HSE06 predicts that Nb₅Fe (P4/mmm, #123) (remark: doubtful) has a net spin moment of 0.0 Bohr magnetons per atom.

PBEsol gives MnAgGa (P6₃/mmc, #194) (on the lattice of MnCuGa) (remark: without LO-TO splitting) a highest Γ-point phonon frequency of 314 cm⁻¹.